Calculated properties

Ba2Sr2P2O (space group I4/mmm) | PBEsol (remark: without LO-TO splitting) | highest Γ-point phonon frequency: 342 cm⁻¹
Sr4ZnCdBi4 (space group Cm), +3.6% biaxial strain in the (001) plane, other dimensions held | r2SCAN (remark: without LO-TO splitting) | highest Γ-point phonon frequency: 140 cm⁻¹